Computed values

r2SCAN meta-GGA gives rhombohedral Be₄BN₂ in R-3m, no. 166 a density ρ of 2.53 g/cm^3 and a cohesive energy of the solid of 5.08 eV atom⁻¹.

r²SCAN, intrinsic part, bands filled at 300 K gives cubic AuSnTe in P2₁3, no. 198 a r2SCAN SHC of 119 ħ/e S/cm and an unconventional spin Hall conductivity (r²SCAN, spin polarisation along the spin flow) of 118 ħ/e S/cm.

r2SCAN meta-GGA gives hexagonal LiGa₂ in P6₂22, no. 180 an E_f of -0.16 eV atom⁻¹.

HSE06 hybrid DFT predicts that TlSbS4 in Pcca has a calculated direct gap E_g^dir of 1.22 eV.

r2SCAN meta-GGA gives SrCaNi2H6 in P4/mmm a volume of 9.2 Å3/atom.

r2SCAN meta-GGA predicts that the (1 0 0) surface plane of thiospinel MnSc₂S₄ has a surface energy γ of 0.66 J/m².

r²SCAN+rVV10 gives the (11-20) surface of Po2Te3 in R-3m a surface energy γ of 0.35 J/m².

r2SCAN meta-GGA gives monoclinic Cs₂LiBiO₃ in P2₁/m, no. 11 a maximum directional lattice thermal conductivity at room temperature from the Boltzmann transport equation with r2SCAN of 1.17 W/m·K.